Y$_2$TiNbGe$_2$ (space group P-4m2, No. 115) (with the lattice vectors of Sc$_2$TiNbGe$_2$) was studied in r2SCAN (remark: doubtful: two programs disagree under PBEsol), where its net spin moment equals 0.1 μ_B/atom.
Within HSE06, Zr3Co6AlIn2 (space group Immm) is found to have a net spin moment of 0.8 μ_B/atom.
TiPd$_5$Si$_4$ (space group P4/mmm, No. 123) was studied in PBEsol+SOC, where its net spin moment equals 0.1 μ_B/atom.
Within HSE06, BaMoAsO$_6$ (space group P312, No. 149) is found to have a net spin moment of 0.1 μ_B/atom.
Within Hartree-Fock, Zr$_{2}$FeLiO$_{6}$ (space group R3) is found to have a net spin moment of 0.5 μ_B/atom.
Within PBEsol+U, Gd3RhZn2 (space group P4/mmm) is found to have a net spin moment of 3.7 μ_B/atom.
Within r2SCAN+rVV10, chalcopyrite AgFeSe$_2$ is found to have a net spin moment of 0.0 μ_B/atom.
Co$_2$RuSi$_2$ (space group I4/mmm, No. 139) ((001) in-plane biaxial strain of +2%) was studied in LDA, where its net spin moment equals 0.1 μ_B/atom.
Within r2SCAN, orthorhombic copper metagermanate (uniaxial strain ε = -1.5% along [010]) (remark: not the ground state) is found to have a net spin moment of 0.2 μ_B/atom.
Within rVV10, RuHCl$_6$ (space group C2/m, No. 12) (P = 2 GPa) is found to have a net spin moment of 0.0 μ_B/atom.
Mn$_2$Ge$_2$STe$_3$ (space group R3m, No. 160) was studied in r2SCAN (remark: not the ground state), where its net spin moment equals 1.2 μ_B/atom.
Within HSE03, Zn$_3$Pt$_6$CoNi$_2$ (space group C2/m, No. 12) (remark: doubtful) is found to have a net spin moment of 0.5 μ_B/atom.
Within PBEsol+SOC, CdRhF$_6$ (space group R-3, No. 148) is found to have a net spin moment of 0.1 μ_B/atom.
Within PBEsol, PrNiB$_2$ (space group Amm2, No. 38) (remark: not the ground state) is found to have a net spin moment of 0.4 μ_B/atom.
FePdCu2 (space group P4mm) was studied in PBEsol+SOC, where its net spin moment equals 0.7 μ_B/atom.
Within BLYP, CrWPt8Pd2 (space group Fmmm) is found to have a net spin moment of 0.2 μ_B/atom.